Within r²SCAN on HSE06 geometries, a lanthanum–nitrogen defect pair (La(Zr)–N(O)) in ZrSiO4 (space group I41/amd) (charge +1, spin 1/2, about C1 symmetry, nucleus: Zr with 8 O at 2.08 to 2.33 Å, 4.25 Å from the atom with the most spin) (remark: a lower, rearranged state exists; the isotropic part lacks core polarization; in a test radical the isotropic part was over 25% off the all-electron value) is found to have an axial ⁹¹Zr hyperfine coupling b (A∥ = a + 2b) of -2.64 MHz. A substitutional zirconium atom (Zr(C)) in C (space group Fd-3m) (charge +1, spin 1/2, about Cs symmetry, nucleus: Zr with 12 C at 1.90 to 2.65 Å, part of the defect, 1.9 Å from the atom with the most spin) was studied in DD-PBE0 on HSE06 geometries (remark: the isotropic part lacks core polarization), where its axial ⁹¹Zr hyperfine coupling b (A∥ = a + 2b) equals -29.1 MHz.